DFT results

| Compound | Symmetry | Case | Method | D(E) averaged from about 0.4 eV below to about 0.4 eV above EF [states/eV per atom] |
|---|---|---|---|---|
| ThPt2 | Fd-3m, No. 227 | neutral Th vacancy, 24-atom cell | r²SCAN+SOC | 0.533 |
| Ti2TaVSi4 | Pmm2, No. 25 | - | PBE | 0.575 |
| Hf4CN3 | Cmmm, No. 65 | - | PBE | 0.271 |
| Ge7Sn3 | Imm2 | - | PBE | 0.085 |